Simulation summary

crystal & space group & case & theory & remark & result \\
\hline
Si$_{2}$H$_{6}$ on Si-terminated NbSi$_{2}$(10$\bar{1}$2) & - & - & r2SCAN+rVV10//rev-vdW-DF2 & the same calculation in rev-vdW-DF2 missed its lab check on binding energies; some starts fell apart, so it may be short-lived & harmonic ΔG$_{ads}$ at 200 °C, 10 Pa 0.20 eV; harmonic ΔG$_{ads}$ at 300 °C, 10 Pa 0.45 eV; harmonic ΔG$_{ads}$ at 400 °C, 10 Pa 0.70 eV \\
gas-phase elimination of atomic bromine from SnFBr$_{3}$⁺ yielding SnFBr$_{2}$⁺ & - & - & ωB97M-V//ωB97X-D3(BJ) & not checked against measurements & ΔE of dissociation at 0 K 0.97 eV \\
bare Mo(110) slab & - & F atom (in F4Mo; bonded to Mo, and to Mo of the surface; one of 3 alike) of reacted MoF6 (split into F4Mo (on Mo) and 2 × F (on Mo)), coverage 0.89 per nm² & PBEsol ΔSCF on r2SCAN+rVV10 geometries & not checked against measurements; other products may be lower & chemical shift of the fluorine 1s binding energy relative to fluorine bonded to molybdenum in MoF$_{6}$ vapour, corrected by adding the work function of the adsorbate-free surface -3.82 eV \\
(0001) surface of α-quartz (SiO$_{2}$) with 9.7 geminal silanol groups per nm² & - & C atom (in C12H33HfN4; bonded to 2 H, N and C; C-N 1.45 Å, C-C 1.53 Å; one of 3 alike) of reacted Hf(NEtMe)4 (turned into C12H33HfN4 (with H from the slab, on O)), coverage 0.70 per nm² & PBEsol ΔSCF on r2SCAN+rVV10 geometries & its lab check passed, but had no case like this; other products may be lower & carbon 1s ionisation energy referred to the adsorbate-free surface's vacuum level after calibration against a single measured line 290.66 eV \\
layered hexagonal polymorph of Al$_{0.75}$Sc$_{0.25}$N (kept unbuckled) containing 8.33% zinc in its cation sublattice and 8.33% oxygen in its anion sublattice & - & stress-free, one quasi-random Al32Sc12Zn4N44O4 cell & HSE06 on r2SCAN+rVV10 geometries & not checked against measurements & ΔE$_{v}$ relative to wurtzite (anion alignment) 0.95 eV; ΔE$_{c}$ relative to wurtzite (anion-aligned) -0.40 eV \\
gas-phase dissociative ionization e⁻ + GaH2(NMe3) → GaH(NMe3)⁺ + H + 2 e⁻ & - & - & CCSD(T)//ωB97X-D3(BJ) & not checked against measurements & thermochemical threshold at 0 K 8.72 eV \\
Si$_{46}$N$_{32}$C$_{26}$H$_{28}$ model of a-SiCN:H at 21 at% H & - & one Xe atom & PBE0-D3(BJ) on r2SCAN+rVV10 geometries & not checked against measurements; the glass is a bond-switching model; in some cells counted from a lower form of the glass, or the gas only turns or shifts at the saddle & median of E$_{TS}$ − E$_{gas}$ for permeation over 5 cells (TS: highest point of the easiest path through the glass, gas: free-gas reference state) 4.20 eV; median of E$_{TS}$ − E$_{min}$ for diffusion over 5 cells (TS: highest point of the easiest path through the glass, min: lowest-energy site) 3.79 eV \\
2H-WSe2 & P63/mmc & vacancy of W next to interstitial H, 2H polytype, at the measured lattice, charge -1, atom: Se with 2 W at 2.48 Å, 2.6 Å from the defect & r2SCAN & the ground state's spin is unsure & ground-state q$_{Bader}$(Se) -0.51 e; Bader charge difference Δq of Se (defective minus pristine crystal) 0.03 e \\
[1$\bar{2}$10](10$\bar{1}$2) symmetric tilt GB (tilt axis, then GB plane) in hcp Ru & - & - & r2SCAN + Landauer transport & this method missed its lab check; may not be converged & RA 0.544 fΩ m²; mean electron reflectance 48.6 %; area-normalized Landauer conductance 0.8950 ×10¹⁵ S/m² \\
Si & Fd-3m & ordered alloy with Ti on 1 of 16 Si sites, neutral Si15Ti cell of symmetry F-43m, in tension along [111], other stresses relaxed & r2SCAN & - & transverse strain ε_[1$\bar{1}$0] under an applied tensile strain of 1% -0.2 %; transverse strain ε_[1$\bar{1}$0] under an applied tensile strain of 2.5% -0.6 %; transverse strain ε_[1$\bar{1}$0] under an applied tensile strain of 5% -1.1 %; transverse strain ε_[1$\bar{1}$0] under an applied tensile strain of 7.5% -1.6 %; transverse strain ε_[1$\bar{1}$0] under an applied tensile strain of 10% -2.1 %; transverse strain ε_[1$\bar{1}$0] under an applied tensile strain of 12.5% -2.5 % \\
wurtzite AlN & - & interstitial P atom (P$_{\mathrm{i}}$), charge -1, no free-carrier scattering, 1e20 defects/cm³, 300 K, relaxation-time approximation & PBEsol (partly with r2SCAN force constants) + T-matrix and Boltzmann transport & the same calculation in r2SCAN missed its lab check on dopants that give free carriers; the defect's scattering is probably a little low & frequency at which the cumulative κ$_{L}$ reaches 50% of its total 6.2 THz; phonon mean free path at 50% cumulative thermal conductivity 43 nm \\
bare W(110) slab & - & Cl atom (in Cl3Mo; bonded to Mo, and to W of the surface) of the adsorbed product of the step MoCl4* → MoCl3* + Cl* (earlier: MoCl5 dissociates at its bond to Cl), coverage 0.88 per nm² & r2SCAN ΔSCF on r2SCAN+rVV10 geometries & not checked against measurements; the product may have lower forms & chemical shift of the chlorine 2p3/2 binding energy relative to chlorine bonded to hydrogen in HCl vapour, corrected by adding the work function of the adsorbate-free surface -3.60 eV; initial-state contribution to the Cl 2p3/2 core-level shift relative to Cl bonded to H in gas-phase HCl, with the work function of the adsorbate-free surface added 0.64 eV; final-state component ΔE$_{final}$ of the Cl 2p3/2 shift from Cl bonded to H in HCl gas, after addition of the work function of the surface without adsorbate -4.24 eV \\